DFT results

We ran r²SCAN on In2B2As3Bi (Fmm2) and found that its enthalpy of formation is 0.23 eV/atom.

When Al3Ti4 (P6/mmm, #191) (+2% [11-20] uniaxial strain) is calculated with EAM (force field) (remark: doubtful: it relaxed to a cell whose proportions differ from the given one's by over 8%), the volume is 16.9 Å3/atom.

When Ac2ZnO4 (I4/mmm, #139) (-0.5% (001) biaxial strain) is calculated with r2SCANh, the calculated direct band gap is 4.221 eV.

We ran GGA-PBEsol on Ti2Ca2O5 (P4/mmm, #123) and found that its enthalpy of formation is -2.98 eV/atom.

We ran PET-OMat-S (machine-learned potential) on InNaTe (Cmcm, #63) (remark: without LO-TO splitting) and found that its highest-frequency Γ mode without LO–TO splitting is 184 1/cm.

When Ti5Pt6W (Cmmm, #65) is calculated with r²SCAN, the volume is 15.2 Å3/atom.

When CaZrSeO6 (P312) (+0.8% biaxial strain in the (11-20) plane) is calculated with HSE (remark: doubtful), the mh* (harmonic average over directions) is 5.507 m0.

When W2V5 (R-3m, #166) (at the lattice parameters of Ta5W2) is calculated with r²SCAN, the mean nearest-neighbor separation is 2.731 Å and the average distance from the V site to the atoms in its nearest-neighbour shell is 2.959 Å.

We ran LDA on NiRhCo6 (Pmm2, #25) and found that its electronic density of states near the Fermi level (within about 0.2 eV) is 1.084 states/eV per atom, its spin polarization ratio near the Fermi energy is -38.85 % and its maximum atom-resolved spin moment is 1.652 μB.

We ran GGA-PBEsol on AlCo2Ta2 (P4/mbm, #127) (-1.5% (001) biaxial strain) and found that its electronic density of states near the Fermi level (within about 0.2 eV) is 0.622 states/eV per atom and its average of the two in-plane principal stresses (tension taken as positive) is -3.858 GPa.

When Ni5PdPt4 (P4/mmm, #123) is calculated with OFR2, the calculated bandgap is 0.00 eV.

We ran r²SCAN on ordered BeGeP1.5Sb0.5 (C2, #5) and found that its ρ is 4.079 g/cm³, its mean nearest-neighbor separation is 2.247 Å, its cell parameter a is 11.97 Å, its lattice constant b is 5.357 Å, its lattice constant c is 5.362 Å and its lattice angle β of the conventional cell is 116.5 deg.

We ran r²SCAN on Ir7Ta (Fm-3m, #225) and found that its cell parameter a is 7.760 Å, its ρ is 21.70 g/cm³ and its mean nearest-neighbor separation is 2.744 Å.

When CrNbCN (P4/mmm) is calculated with GGA-PBEsol, the electronic density of states near the Fermi level (within about 0.4 eV) is 0.391 states/eV per atom and the maximum atom-resolved spin moment is 2.314 μB.

We ran GGA-PBEsol on sodium tetraselenophosphate (Na3PSe4) (Pmn21, #31) and found that its volume is 29.7 Å3/atom.

When W7V2 (P-3m1, #164) is calculated with BEEF-vdW, the electronic density of states near the Fermi level (within about 0.2 eV) is 0.392 states/eV per atom.

When C12H10Cl2HgN2O4 (P-1) (-1.5% biaxial strain in the (001) plane) is calculated with r2SCAN+D3(BJ) (remark: doubtful), the mh* (harmonic average over directions) is 2.097 m0.

We ran HISS on Pd4RuSc5 (P4/mmm, #123) and found that its volume is 17.6 Å3/atom.

When In2SSe2 (Cc, #9) is calculated with optB88-vdW, the volume is 29.4 Å3/atom.

We ran GGA-PBEsol on ordered Mg0.5Zn0.5S0.5Se0.5 (R3m, #160) and found that its enthalpy of formation is -1.03 eV/atom.

When KNiGaF6 (P312) (spins parallel) is calculated with LDA, the calculated bandgap is 1.34 eV.

We ran r2SCAN-L on ZnPd4O8 (R-3m, #166) and found that its calculated bandgap is 0.00 eV.

We ran GGA-PBEsol on MgCaRb2As2 (P-4m2, #115) and found that its enthalpy of formation is -0.75 eV/atom.

We ran MS-B86bl on CuAsSe4 (C2/c, #15) (remark: doubtful: it includes the strain energy of another functional's geometry) and found that its relative energy vs. the C2/m polymorph is -23.38 meV atom⁻¹.